DFT results

[optB88-vdW//rev-vdW-DF2] reaction Mo(PhEt)* + O* → Mo(cyclo[C(CHCH3)CHCHCHCHCH])* + OH* on Mo(110), PhEt: ethylbenzene (remark: this method puts whole depositions too far uphill): ΔrE for separately adsorbed species = 0.71 eV
[RPBE//r2SCAN+rVV10] clean Cu(111), reaction Mo(cht)(CO)3 → Mo(cht)(CO)2* + CO* (Mo(cht)(CO)3 = tricarbonyl(cycloheptatriene)molybdenum), surface cell area 0.88 nm² (remark: not checked against measurements): energy of the adsorbed products relative to the separated reactants, with surface annealing = 0.84 eV